Computed values

B10 Hf2 O2 Rb1 Sc2 Y2 in P-6m2 by DFT (r2SCAN) → density 6.42 g/cm³, E_coh 6.40 eV/atom, DOS at E_F 0.187 per eV per atom
Mg1 Pt1 in Pm-3m by DFT (r2SCAN) → density 11.81 g/cm³, E_coh 4.58 eV/atom, DOS at E_F 0.452 per eV per atom
Fe5 Ge6 Mg7 Mn5 O32 in P-1 by r2SCAN+U → density 4.73 g/cm³, ΔE vs. competing phases 45 meV atom⁻¹
CsCuSnS3 in P-4m2 by r2SCAN+rVV10 → density 4.44 g/cm³, ΔE vs. competing phases 24 meV atom⁻¹, E_coh 3.70 eV/atom
Ba4 Cs1 Ge5 in Cmcm by r2SCAN+rVV10 → density 5.17 g/cm³, ΔE vs. competing phases 35 meV atom⁻¹, E_coh 3.63 eV/atom, DOS at E_F 0.30 per eV per atom
ReB₃ (rhenium triboride) in R-3m by DFT (r2SCAN) → density 10.02 g/cm³, ΔE vs. competing phases 227 meV atom⁻¹, E_coh 6.65 eV/atom, DOS at E_F 0.36 per eV per atom
Al2 Be1 Ge1 O6 in Pna2₁ by DFT (r2SCAN) → density 4.51 g/cm³, E_coh 6.00 eV/atom
Mn2 Rh1 Te2 in P-4m2 by DFT (r2SCAN) → density 7.13 g/cm³, E_coh 3.73 eV/atom, DOS at E_F 0.304 per eV per atom
hexagonal pentatitanium trisilicide by DFT (r2SCAN) → density 4.38 g/cm³, E_coh 5.48 eV/atom, DOS at E_F 0.489 per eV per atom [experiment: density = 4.32 g/cm³ (pycnometry)]
Ac1 B4 C2 La1 in R-3m by DFT (r2SCAN) → density 6.66 g/cm³, ΔE vs. competing phases 58 meV atom⁻¹, E_coh 6.38 eV/atom, DOS at E_F 0.32 per eV per atom
Mo6 N21 Ti13 in P-31m by DFT (r2SCAN) → density 6.26 g/cm³, E_coh 6.30 eV/atom, DOS at E_F 0.29 per eV per atom
GdAg12Cd12Ga11Te36 in Cm by r2SCAN+rVV10 → density 5.91 g/cm³, ΔE vs. competing phases 36 meV atom⁻¹, E_coh 2.90 eV/atom